Computed values

KScSn2O6 [Amm2] by DFT-PBEsol -> electron effective mass 0.23 m_e
LaSc2LuO6 [R32] by DFT-PBEsol -> calculated minimum direct band gap 3.698 eV
Hf3P2S3 [P-62m], -1.5% biaxial strain in the (0001) plane by PET-MAD-S 1.6 (machine-learned potential) -> V/N 19 A^3/atom
ZrPt3Si3Ge [Pm], +1% biaxial strain in the (001) plane by DFT-PBEsol -> density of states within about 0.2 eV of the Fermi energy 0.419 states/eV per atom, strain energy E_s 1.768 meV atom⁻¹, average in-plane stress (tensile positive) 1.890 GPa